Computed values

With DFT (r2SCAN), we obtain for YScAu2Ge2 (P3m1, no. 156) ((0001) plane strained biaxially by +1.6%, remaining dimensions unchanged) a mean nearest-neighbor separation of 2.744 Å, a d_min(Sc–first shell) of 2.889 Å and a distance from Sc to its farthest first-shell neighbor of 3.586 Å.

Calculations on Ti2MoCN2 (I4/mmm) with PET-OMAD-S (machine-learned potential) (remark: without LO-TO splitting) yield a top zone-centre optical mode of 603 cm⁻¹.

With DFT-PBEsol, we obtain for Nb2Sn (Cmmm, no. 65) (constrained to the Hf2Sn lattice) a lowest zone-centre optic mode frequency (negative when imaginary) of 67.12 cm⁻¹.

Calculations on WZnAl2 (I-4m2, no. 119) (-2% (001) biaxial strain) with SOGGA yield a cell volume per atom of 14 Å³ per atom.

Calculations on Ni3Rh (Pm-3m, no. 221) with optPBE-vdW yield a D(E) averaged from about 0.4 eV below to about 0.4 eV above EF of 1.688 states/eV per atom, a spin polarization near the Fermi level of -37.36 % and a maximum site-projected spin moment of 0.673 Bohr magnetons.

With r2SCANh, we obtain for NaBC (P63/mmc) a calculated bandgap energy of 2.0 eV.

With PBEsol+DMFT, we obtain for MnHfO3 (R-3, no. 148) (constrained to the MnPtO3 lattice) a maximum dynamically screened moment of a d shell in the paramagnetic state of 4.814 Bohr magnetons and a largest instantaneous d-shell magnetic moment of 4.833 Bohr magnetons.

Calculations on TiTaGe (I4/mmm, no. 139) with OFR2 yield a cell volume per atom of 17 Å³ per atom.

Calculations on CaPdZn6 (P4/mmm, no. 123) with DFT-PBEsol yield a K0 of 71 GPa.

Calculations on GeSi9 (I-4) with MS1 yield a calculated bandgap energy of 1.1 eV.

With DFT-PBEsol, we obtain for CaMgPd2Si2 (P-3m1, no. 164) a cell volume per atom of 18 Å³ per atom.

Calculations on Ca2O2BrCl (C2/m, no. 12) with r2SCAN+D3(BJ) yield an orientationally averaged effective hole mass (harmonic average) of 2.626 m0, a highest Γ-point phonon frequency of the simulation cell of 888.4 cm⁻¹ and an energy of mixing ΔE_mix (reference states: CaOCl and CaOBr, both in space group C2/m) of -1.038 meV per atom.

With DFT (LDA), we obtain for BeZn2CdSeTe3 (Pm) (at 4 GPa) a calculated bandgap energy of 0.9 eV.

Calculations on CrSbF6 (R-3, no. 148) (strained +4.5% in shear between [1-100] and [0001]) with DFT-PBEsol yield a net magnetic moment μ of 0.4 μB/atom.

With DFT-PBEsol, we obtain for CaAg3Si2 (P6/mmm, no. 191) (constrained to the CaAg3Ga2 lattice) a calculated bandgap energy of 0.0 eV.

Calculations on HfIn2Al (I-4m2, no. 119) with DFT-PBEsol yield a Debye temperature from elastic constants of 312.8 K.

With DFT-PBEsol, we obtain for Ta2VCo2Ni (C2/m) (remark: without LO-TO splitting) a top zone-centre optical mode of 364 cm⁻¹.

Calculations on SrCuInS3 (Cmcm, no. 63) with MACE-MPA-0 (machine-learned potential) yield an E_f of -1.0 eV per atom.

With MACE-MPA-0+D3(BJ) (machine-learned potential), we obtain for Zn3PBrI2 (Pm, no. 6) a cell volume per atom of 28 Å³ per atom.

Calculations on Rb2TeO2F4 (I4/m, no. 87) with DFT-PBEsol yield an ε(0) of 6.

Calculations on La2Ag3Zn (Cm) with hybrid DFT (HSE06) yield a D(E) averaged from about 0.2 eV below to about 0.2 eV above EF of 0.670 states/eV per atom.

Calculations on CsLaTe2 (R3m, no. 160) with rVV10 yield an orientationally averaged effective hole mass (harmonic average) of 0.576 m0.

Calculations on Na2ZnSnS4 (I-42m, no. 121) with DFT-PBEsol yield an effective mass of electrons of 0.25 m0.

Calculations on YFe2Ga2C (P4/mmm, no. 123) with rSCAN yield a D(E) averaged from about 0.2 eV below to about 0.2 eV above EF of 0.509 states/eV per atom.